First-principles data

r2SCAN run on CuNiS2 in Pmn21, #31 finished: colour CIELAB (L*) = 80, colour CIELAB (a*) = 1, colour CIELAB (b*) = 10, colour CIELAB (C*) = 10
r2SCAN run on SrScPd2Al in I-4m2, #119 finished: colour CIELAB (L*) = 76, colour CIELAB (a*) = 1, colour CIELAB (b*) = 8, colour CIELAB (C*) = 9
r2SCAN run on Mg3Pd2CuIn3 in P-62m, #189 finished: colour CIELAB (L*) = 83, colour CIELAB (a*) = 4, colour CIELAB (b*) = -1, colour CIELAB (C*) = 4
r2SCAN run on YHf2In4 in I4/mmm, #139 finished: colour CIELAB (L*) = 76, colour CIELAB (a*) = -2, colour CIELAB (b*) = 0.00, colour CIELAB (C*) = 2
r2SCAN run on LaAg6Zn6 in Immm, #71 finished: colour CIELAB (L*) = 87, colour CIELAB (a*) = 0.00, colour CIELAB (b*) = 6, colour CIELAB (C*) = 6
r2SCAN run on La3Pd2Au4 in C2/m, #12 finished: colour CIELAB (L*) = 68, colour CIELAB (a*) = 4, colour CIELAB (b*) = -8, colour CIELAB (C*) = 8
r2SCAN run on Y6GeP2S3 in C2/m finished: colour CIELAB (L*) = 58, colour CIELAB (a*) = 2, colour CIELAB (b*) = -1, colour CIELAB (C*) = 2
r2SCAN run on Ca2PdCu in P21/m finished: colour CIELAB (L*) = 81, colour CIELAB (a*) = 2, colour CIELAB (b*) = 11, colour CIELAB (C*) = 11
r2SCAN run on Y2PtCu3 in Pmm2, #25 finished: colour CIELAB (L*) = 76, colour CIELAB (a*) = 9, colour CIELAB (b*) = 0.00, colour CIELAB (C*) = 9
r2SCAN run on Ca4Rh2Zn3 in C2/m finished: colour CIELAB (L*) = 76, colour CIELAB (a*) = 3, colour CIELAB (b*) = 5, colour CIELAB (C*) = 6
r2SCAN run on LuB12 (lutetium dodecaboride) in Fm-3m, #225 finished: colour CIELAB (L*) = 63, colour CIELAB (a*) = -3, colour CIELAB (b*) = -6, colour CIELAB (C*) = 6
r2SCAN run on Heusler PrCu2In finished: colour CIELAB (L*) = 78, colour CIELAB (a*) = -3, colour CIELAB (b*) = 7, colour CIELAB (C*) = 8
r2SCAN run on Y3ZrP4 in Cmmm finished: colour CIELAB (L*) = 68, colour CIELAB (a*) = -2, colour CIELAB (b*) = -2, colour CIELAB (C*) = 3
r2SCAN run on VRuRh in P3m1, #156 finished: colour CIELAB (L*) = 86, colour CIELAB (a*) = -1, colour CIELAB (b*) = -1, colour CIELAB (C*) = 2
r2SCAN run on Mg2In3Ga4 in P-1, #2 finished: colour CIELAB (L*) = 92, colour CIELAB (a*) = 0.00, colour CIELAB (b*) = 0.00, colour CIELAB (C*) = 1
r2SCAN run on Y2Ag2Ge3 in Cmcm, #63 finished: colour CIELAB (L*) = 76, colour CIELAB (a*) = 3, colour CIELAB (b*) = -1, colour CIELAB (C*) = 3
r2SCAN run on ScZrPd in P4mm, #99 finished: colour CIELAB (L*) = 81, colour CIELAB (a*) = -1, colour CIELAB (b*) = 11, colour CIELAB (C*) = 11
r2SCAN run on ScNb2Al in P4/mmm, #123 finished: colour CIELAB (L*) = 80, colour CIELAB (a*) = 2, colour CIELAB (b*) = 0.00, colour CIELAB (C*) = 2
r2SCAN run on PdCu6Ga in P-6m2, #187 finished: colour CIELAB (L*) = 87, colour CIELAB (a*) = -1, colour CIELAB (b*) = 7, colour CIELAB (C*) = 7
r2SCAN run on ordered In0.4Ga0.6 in R-3m, #166 finished: colour CIELAB (L*) = 96, colour CIELAB (a*) = 0.00, colour CIELAB (b*) = 0.00, colour CIELAB (C*) = 0.00
r2SCAN run on MnIrCuGa in F-43m, #216 finished: colour CIELAB (L*) = 82, colour CIELAB (a*) = -5, colour CIELAB (b*) = 0.00, colour CIELAB (C*) = 5
r2SCAN run on TmNi4In in F-43m, #216 finished: colour CIELAB (L*) = 76, colour CIELAB (a*) = 4, colour CIELAB (b*) = 4, colour CIELAB (C*) = 6
r2SCAN run on millerite (nickel monosulfide) finished: colour CIELAB (L*) = 79, colour CIELAB (a*) = 0.00, colour CIELAB (b*) = 3, colour CIELAB (C*) = 3
r2SCAN run on CoRu3 in P-6m2, #187 finished: colour CIELAB (L*) = 88, colour CIELAB (a*) = 0.00, colour CIELAB (b*) = 1, colour CIELAB (C*) = 1
r2SCAN run on Ba2SrIn2 in P-3m1, #164 finished: colour CIELAB (L*) = 80, colour CIELAB (a*) = -5, colour CIELAB (b*) = 6, colour CIELAB (C*) = 8
r2SCAN run on Mg8Zn3Ga2 in Cmmm, #65 finished: colour CIELAB (L*) = 86, colour CIELAB (a*) = -2, colour CIELAB (b*) = -2, colour CIELAB (C*) = 3
r2SCAN run on V2Cr2C3 in C2/m finished: colour CIELAB (L*) = 77, colour CIELAB (a*) = 0.00, colour CIELAB (b*) = 2, colour CIELAB (C*) = 2
r2SCAN run on Sr2MgAu3Ga4 in P-4m2 finished: colour CIELAB (L*) = 84, colour CIELAB (a*) = -3, colour CIELAB (b*) = 11, colour CIELAB (C*) = 11
r2SCAN+rVV10 run on Y6Bi5Se in C2/m finished: colour CIELAB (L*) = 70, colour CIELAB (a*) = -1, colour CIELAB (b*) = 1, colour CIELAB (C*) = 1
r2SCAN run on Sr3Au2In in P4/mmm, #123 finished: colour CIELAB (L*) = 77, colour CIELAB (a*) = 4, colour CIELAB (b*) = 16, colour CIELAB (C*) = 16
r2SCAN run on ScTi2GaC in P4/mmm, #123 finished: colour CIELAB (L*) = 76, colour CIELAB (a*) = 0.00, colour CIELAB (b*) = -5, colour CIELAB (C*) = 5
r2SCAN run on BaAgZnIn2 in Imm2, #44 finished: colour CIELAB (L*) = 82, colour CIELAB (a*) = 0.00, colour CIELAB (b*) = 4, colour CIELAB (C*) = 4